pristine (100) surface of TiN, tricarbonyl(trimethylenemethane)ruthenium adsorbed on a full inhibitor layer of isopropanol (bound by iPrOH → C3H7O* + ½ H2; 5.0 per nm²), less one molecule per cell,, 1.78 nm² surface unit cell; r2SCAN+rVV10 (remark: its electronic state is in doubt); shortest O–H distance between the molecule and an inhibitor (O in the molecule, H in the inhibitor) 2.53 angstrom; height of the precursor Ru atom above the topmost heavy atom of the undisturbed layer 1.9 angstrom; q_Bader of the adsorbed molecule -0.02 e